First-principles data

* fluorinated m-HfO2(-111) slab with 18.3 F atoms per nm² of surface, surface F atom (bonded to Hf; 0.4 Å below the adsorbate-free surface's top heavy atom; one of 2 alike) beside intact adsorbed benzotriazole, coverage 0.76 per nm²: r2SCAN on r2SCAN+rVV10 geometries (remark: the surface is metastable, as it has a lower form; a bond of the surface opens) Bader charge of F (ground state) -0.67 e, Bader charge of F (with the core hole, counting its charge) 0.05 e, range of the initial-state F 1s shifts over the like atoms (highest less lowest) 0.23 eV